Within r2SCAN+rVV10+SOC, an orthorhombic Y-Co-Al compound YCoAl2(001) slab (space group Cmcm) (10.5 Å thin film) is found to have a work function of 4.08 eV. an orthorhombic UFe2CSi(100) slab (space group Cmcm) (7.3 Å thin film) was studied in DFT (PBEsol), where its work function equals 4.40 eV. A sheet of monoclinic titanium tin selenide TiSnSe4 (space group C2/m) (1-layer) was studied in vdW-DF-C09 (remark: doubtful: the cells may differ in a second way, such as a distortion that only some of them made, so their differences needn't come from the stated change), where its work function equals 5.97 eV. an orthorhombic Ca-Pt-Au compound Ca6Pt5Au(001) slab (space group Immm) (22.0 Å thin film) was studied in hybrid DFT (HSE06), where its work function equals 2.90 eV. a tetragonal gadolinium iron boride GdFe2B2(101) slab (space group I4/mmm) (13.4 Å thin film) was studied in DFT (PBEsol), where its work function equals 4.62 eV. Within WC, a cubic rubidium ruthenium iodide Rb2RuI6(111) slab (space group Fm-3m) (6.4 Å thin film) is found to have a work function of 5.28 eV. a hexagonal V-Cu compound VCu2(10-10) slab (space group P6/mmm) (14.3 Å thin film) was studied in DFT (r2SCAN), where its work function equals 5.10 eV. A (110) film of Sc-Pd-In compound Sc4PdIn3 (ca. 9 Å thick, in the ordered crystal's own setting) was studied in HSE12s, where its work function equals 3.80 eV.